At the r²SCAN level, HfSn3S4Te4 in C2 (remark: doubtful: it includes the strain energy of another functional's geometry) shows a formation energy per atom of -0.5 eV/atom. At the GGA-PBEsol level, Ti5Ta in P-62m shows a formation energy per atom of 0.1 eV/atom. Experiment gives U2O2Cl5 (phase not stated) a formation enthalpy of -2197.4 kJ/mol, or -2.5305 eV/atom (single crystal, 298.15 K, solution calorimetry). At the GGA-PBEsol level, U2O2Cl5 in Cmmm shows a formation energy per atom of -2.2 eV/atom. According to r2SCAN+rVV10, Ti5Nb in P6/mmm (remark: doubtful: it includes the strain energy of another functional's geometry) has a formation energy per atom of 0.0 eV/atom. At the HSE level, CsRbBa2P2 in P-4m2 shows a formation energy per atom of -0.7 eV/atom. According to r2SCAN+D3(BJ), PbMgZn2Te4 in P3m1 (remark: doubtful: it includes the strain energy of another functional's geometry) has a formation energy per atom of -0.5 eV/atom. According to HSE06+D3(BJ), TiSe2 in R-3m (remark: doubtful: it includes the strain energy of another functional's geometry) has a formation energy per atom of -1.3 eV/atom. At the r²SCAN level, PdAuAg2Si6 in P2 shows a formation energy per atom of 0.2 eV/atom. According to r²SCAN, Ba2SrFeO6 in Fm-3m has a formation energy per atom of -2.3 eV/atom. According to RPA@r2SCAN, BiAsTe3 in R3m has a formation energy per atom of -0.1 eV/atom. At the HSE level, FeInF6 in R-3m (remark: not the ground state) shows a formation energy per atom of -2.2 eV/atom. At the RPA@r2SCAN level, Y3Au2Cd3 in P-62m shows a formation energy per atom of -0.6 eV/atom.